First-principles data

According to DFT (r2SCAN), ScMgGa2(110) [P4/mmm] (terminated by 2 Ga over ScMg) has a work function of 4.40 eV.
According to hybrid DFT (HSE06), Al on Si's site next to N on O's site in alpha-quartz SiO2 [P3221] (remark: the host may rearrange around Al_Si–N_O(+2)) has a net spin moment (charge +2) of 0 μB.
At the r2SCAN with HSE06 band edges level, Zr on La's site in La3AgSiSe7 [P63] shows a zero phonon line (hole capture at charge 0) of 1.71 eV, a relaxation energy (hole capture at charge 0) of 0.35 eV, a mean phonon energy (hole capture at charge 0) of 18 meV, a lower bound on the Huang Rhys factor (hole capture at charge 0) of 19.5, a classical barrier to nonradiative capture (hole capture at charge 0) of 1.29 eV and an emission peak if radiative (hole capture at charge 0) of 1.35 eV.
At the r2SCAN+rVV10 level, MgHg3Se4(110) [I-42m] (terminated by Hg2Se2 over MgHgSe2 and, on the other side, terminated by MgHgSe2 over Hg2Se2) shows a mean surface energy of 0.38 J/m² and a mean tensile surface stress averaged over directions of 0.3 N/m.